Calculated properties

vacant O site near the interface of orthorhombic-phase Hf0.5Zr0.5O2(100) on amorphous SiO2, 4.5 Å into the orthorhombic Hf0.5Zr0.5O2 from interface 1, at a site bonded to 2 Hf + 1 Zr; DFT (r2SCAN) (remark: one site in one model; shallow levels aren't counted); most stable charge state for EF at the valence band maximum of orthorhombic Hf0.5Zr0.5O2 2 e; stable charge state with the Fermi level at the CBM of orthorhombic Hf0.5Zr0.5O2 0.00 e